formula & symmetry & system & theory & remark & result \\
\hline
BiSb3Se2Te4 & - & sheet & PBEsol & - & calculated band gap 0.6 eV \\
Ga2AlP2As & P3m1 & - & HSE06@PBE & - & calculated band gap 1.9 eV \\
rhombohedral YIn₃Al₄O₁₂ & R3, no. 146 & - & PBEsol & doubtful & harmonic average of the effective mass of holes over crystal directions 2.165 m_0 \\
tungsten disulfide & - & P replacing S in a sheet, 1 in 24 & PBE & doubtful & vacuum work function 5.7 eV \\